Simulation summary

LiLa2FeO6 [R-3], Ag substituting for Li, 1 in 4 by HSE (remark: not the ground state) → calculated gap between filled and empty levels 0.568 eV, net spin moment of the cell 12 μB, largest spin moment on one atom 2.797 μB